SnWO$_5$ (tin tungsten oxide) [Pm] was studied in DFT-PBE, where its density ρ equals 6.485 g cm⁻³, its avg. NN distance r$_{NN}$ equals 1.900 Å, its a-axis length equals 3.824 Å, its lattice parameter b equals 3.793 Å, its unit-cell edge length c equals 6.827 Å and its conventional unit cell angle β equals 98.51 degrees.
CdHgZnS$_3$ (cadmium mercury zinc sulfide) [P3m1] was studied in DFT-PBEsol, where its density ρ equals 5.699 g cm⁻³, its avg. NN distance r$_{NN}$ equals 2.424 Å, its a-axis length equals 4.006 Å, its unit-cell edge length c equals 9.947 Å and its mean S-site bond distance (CN = 4) equals 2.468 Å.
Experiment gives MgO (Fm-3m) a density of 3.6 g/cm³ (periclase, 298 K) and a = 4.213 Å (face-centred cubic). Within DFT-r2SCAN, periclase (magnesium oxide) is found to have a density ρ of 3.626 g cm⁻³, an avg. NN distance r$_{NN}$ of 2.098 Å, an a-axis length of 4.195 Å and a mean Mg-site bond distance (CN = 6) of 2.098 Å.
Within DFT-PBE, ScIn2AlN4 [C2] is found to have a density ρ of 6.391 g cm⁻³, an avg. NN distance r$_{NN}$ of 2.186 Å, an a-axis length of 6.360 Å, a lattice parameter b of 12.85 Å, a unit-cell edge length c of 5.532 Å and a conventional unit cell angle β of 124.7 degrees.
KBiO$_2$ (potassium bismuth oxide) [P6$_3$/mmc] was studied in DFT-PBE, where its density ρ equals 5.402 g cm⁻³, its avg. NN distance r$_{NN}$ equals 2.449 Å, its a-axis length equals 3.683 Å, its unit-cell edge length c equals 14.66 Å and its mean K-site bond distance (CN = 2) equals 2.452 Å.
Within DFT-PBEsol, C5 Ge9 Si2 [Pm] (at 12 gigapascals) is found to have a density ρ of 5.990 g cm⁻³, an avg. NN distance r$_{NN}$ of 1.923 Å, a shortest Ge nearest-neighbour distance of 1.903 Å, a d$_{max}$ from Ge to its first coordination shell of 2.927 Å and a volumetric change of -18.71 %.
Within DFT-PBEsol, HgInGaTe4 [Ama2] is found to have a density ρ of 6.468 g cm⁻³, an avg. NN distance r$_{NN}$ of 2.699 Å, an a-axis length of 8.630 Å, a lattice parameter b of 8.621 Å and a unit-cell edge length c of 12.36 Å.
F1 Ni2 P1 [P3m1] was studied in DFT-PBEsol, where its density ρ equals 5.872 g cm⁻³, its avg. NN distance r$_{NN}$ equals 1.981 Å, its a-axis length equals 2.822 Å, its unit-cell edge length c equals 6.862 Å and its mean F-site bond distance (CN = 4) equals 2.141 Å.
Within DFT-PBEsol, Mn1 O6 Sr2 Te1 [I4/m] is found to have a density ρ of 5.874 g cm⁻³, an avg. NN distance r$_{NN}$ of 2.097 Å, an a-axis length of 5.620 Å, a unit-cell edge length c of 8.124 Å and a mean Mn-site bond distance (CN = 4) of 2.088 Å.
Within DFT-PBE, MgZn$_2$Se$_3$ (magnesium zinc selenide) [P3m1] is found to have a density ρ of 4.400 g cm⁻³, an avg. NN distance r$_{NN}$ of 2.505 Å, an a-axis length of 4.107 Å, a unit-cell edge length c of 20.26 Å and a mean Se-site bond distance (CN = 4) of 2.521 Å.
Within DFT-PBE, InGa$_2$AlAs$_4$ (indium gallium aluminum arsenide) [Cm] is found to have a density ρ of 4.809 g cm⁻³, an avg. NN distance r$_{NN}$ of 2.503 Å, an a-axis length of 13.72 Å, a lattice parameter b of 4.136 Å, a unit-cell edge length c of 7.178 Å and a conventional unit cell angle β of 99.97 degrees.
Cd5 S1 Te4 [I4/mmm] was studied in DFT-PBE, where its density ρ equals 6.661 g cm⁻³, its avg. NN distance r$_{NN}$ equals 2.885 Å, its a-axis length equals 4.240 Å, its unit-cell edge length c equals 30.64 Å and its mean Cd-site bond distance (CN = 6) equals 3.026 Å.
As measured, MoN (P-6m2) has a = 2.86, c = 2.8 Å (Bh (WC type)). As measured, MoN (hexagonal) has a density of 9.2 g/cm³ (298 K). WC-type molybdenum mononitride was studied in DFT-PBEsol, where its density ρ equals 9.207 g cm⁻³, its avg. NN distance r$_{NN}$ equals 2.168 Å, its a-axis length equals 2.846 Å, its unit-cell edge length c equals 2.827 Å and its mean Mo-site bond distance (CN = 6) equals 2.168 Å.
Measurements on ScMg (Pm-3m) find a = 3.597 Å (CsCl type, 298 K). Within DFT-PBE, B2 ScMg is found to have a density ρ of 2.470 g cm⁻³, an avg. NN distance r$_{NN}$ of 3.116 Å, an a-axis length of 3.598 Å and a mean Sc-site bond distance (CN = 8) of 3.116 Å.
Within DFT-PBE, Hf$_3$CrN$_4$ (hafnium chromium nitride) [Pm-3m] is found to have a density ρ of 11.83 g cm⁻³, an avg. NN distance r$_{NN}$ of 2.243 Å, an a-axis length of 4.487 Å and a mean Cr-site bond distance (CN = 6) of 2.243 Å.
Within r²SCAN+D3(BJ), ZnSn5O6 [P4mm] is found to have a density ρ of 6.101 g cm⁻³, an avg. NN distance r$_{NN}$ of 2.161 Å, an a-axis length of 3.819 Å, a unit-cell edge length c of 14.09 Å and a mean Zn-site bond distance (CN = 4) of 1.982 Å.